With DFT (r2SCAN), we obtain for LiTl2VO4 (Cmc21, #36) a distance to the next valence band of 0.05 eV.
With r2SCAN+rVV10, we obtain for LaAgSnSe3 (Cmcm, #63) a distance to the next valence band of 0.00 eV.
With DFT (r2SCAN), we obtain for Pb2HoAl3O8 (Pn-3m, #224) a distance to the next valence band of 0.00 eV.
Calculations on Na2Ba2SrAl4F20 (P21/c) with DFT (r2SCAN) yield a distance to the next valence band of 0.00 eV.
With r2SCAN+rVV10, we obtain for CdTe (Pbca) a distance to the next valence band of 0.07 eV.
With DFT (r2SCAN), we obtain for LaCe2CuN4 (Cmcm, #63) a distance to the next valence band of 0.00 eV.
With DFT (r2SCAN), we obtain for Ag3Cu3P2S8 (P1, #1) a distance to the next valence band of 0.22 eV.
Calculations on Cs3CaZn2F9 (P-3m1, #164) with DFT (r2SCAN) yield a distance to the next valence band of 0.00 eV.
Calculations on cubic potassium hexabromostannate with r2SCAN+rVV10 yield a distance to the next valence band of 0.00 eV.
Calculations on Sr4MgSi2N6 (Fddd) with DFT (r2SCAN) yield a distance to the next valence band of 0.00 eV.
With r2SCAN+rVV10, we obtain for Tl2GeIBrCl2 (I4mm, #107) a distance to the next valence band of 2.09 eV.
With r2SCAN+rVV10, we obtain for Na2LiAsBr6 (R3, #146) a distance to the next valence band of 0.44 eV.
Calculations on Rb2ZnSnBr6 (R-3) with r2SCAN+rVV10 yield a distance to the next valence band of 1.19 eV.
With DFT (r2SCAN), we obtain for Cs3MgZn2F9 (P-3m1) a distance to the next valence band of 0.00 eV.
Calculations on NaTlSe (Pnma, #62) with r2SCAN+rVV10 yield a distance to the next valence band of 0.42 eV.
Calculations on C16H20N10O4S2Zn (P-1, #2) with r2SCAN+rVV10 yield a distance to the next valence band of 0.00 eV.
Calculations on Sr5Al2As6 (Pbam) with r2SCAN+rVV10 yield a distance to the next valence band of 0.00 eV.
With DFT (r2SCAN), we obtain for Pb(PF6)Br (P1, #1) a distance to the next valence band of 0.35 eV.
With DFT (r2SCAN), we obtain for AcAlTeO6 (P-31c, #163) a distance to the next valence band of 0.00 eV.
Calculations on RbBiHgF6 (P312, #149) with DFT (r2SCAN) yield a distance to the next valence band of 0.74 eV.
Calculations on CsClF6 (R-3m, #166) with DFT (r2SCAN) yield a distance to the next valence band of 1.50 eV.
Calculations on Na3LiZr2S6 (C2/m) with DFT (r2SCAN) yield a distance to the next valence band of 0.00 eV.
With DFT (r2SCAN), we obtain for LiPb2InO6 (R3, #146) a distance to the next valence band of 0.00 eV.
Calculations on RbCu2SbBr6 (R-3, #148) with r2SCAN+rVV10 yield a distance to the next valence band of 0.00 eV.